Task: estimate the r2SCAN, calibrated result for PrAuSb2 [P4/nmm].
Answer: ¹²¹Sb Mössbauer isomer shift -0.66 mm/s

Q: What does r2SCAN+U give for Mn2OF3 [Imma]?
A: The bulk modulus B is 127 GPa.